Computed values

Q: What does PBE+SOC give for epsilon-hafnium dihydride (100) (5.2 Å film)?
A: The calculated bandgap is 0.00 eV.

Task: estimate the HSE06 result for Si5C2Ge3 (C2).
Answer: calculated maximum gap around the Fermi energy 1.206 eV and calculated E_LUMO − E_HOMO 1.206 eV

Q: What does HSE06@PBE give for a two-dimensional (2D) nanosheet of HfZrS3Se (Cm, #8) (1 layer)?
A: The calculated minimum direct energy gap is 1.761 eV.

Q: What does PBE give for Mn substituting for Mo (site 2 of 2) in TiMo3N4 (P-6m2) (1 in 12)?
A: The density of states within about 0.4 eV of the Fermi energy is 0.448 states/eV per atom, the spin polarization P close to the Fermi level is -3.03 %, the net spin magnetic moment per cell is 2.208 μ_B and the highest spin moment of any atom is 2.390 μ_B.

Q: What does r2SCAN+D3(BJ) give for a two-dimensional (2D) nanosheet of arsenic(III) sulfide (P-1, #2) (2 layers) (remark: doubtful: it includes the strain energy of another functional's geometry)?
A: The cleavage energy is 0.30 J m⁻².

Task: estimate the rev-vdW-DF2 result for a two-dimensional (2D) nanosheet of orthorhombic palladium disulfide (1 layer).
Answer: E_f -0.26 eV/atom

Task: estimate the PBEsol result for fluorite-type nickel disilicide (111) (9.3 Å film).
Answer: specific surface energy 1.22 J m⁻²

Q: What does PBEsol give for TiSi2-type titanium digermanide (100) (3.7 Å film)?
A: The density of states within about 0.2 eV of the Fermi energy is 0.671 states/eV per atom.